Simulation summary

| Crystal | Space group | System | Theory | Remark | ¹¹⁹Sn isotropic hyperfine parameter [MHz] | ¹¹⁹Sn dipolar hyperfine coupling T (A∥ = a_iso + 2T) [MHz] |
|---|---|---|---|---|---|---|
| rutile SnO2 | P42/mnm | Al on Sn's site next to In on Sn's site, charge -1, spin 1/2, about Cs symmetry, nucleus: Sn with 6 O at 2.01 to 2.18 Å, 2.18 Å from the atom with the most spin | PBEsol on HSE06 geometries | the isotropic part lacks core polarization | 162 | 5.15 |